Computed values

zincochromite (ZnCr₂O₄), (001)-plane biaxial strain: -1.2% by GGA-PBEsol (remark: not the ground state) → net magnetic moment μ 0.86 μB/atom
HfZrVSe₆, atomically thin sheet, both in-plane lattice constants changed by +1% by PW91 → net magnetic moment μ 0.22 μB/atom
orthorhombic RuNbO₄ (#65), (100)-plane biaxial strain: +2.4% by GGA-PBEsol → net magnetic moment μ 0.00 μB/atom
CrZn3Tl2Se4 (P-4m2), on the lattice of CrCo3Tl2Se4 by LDA → net magnetic moment μ 0.35 μB/atom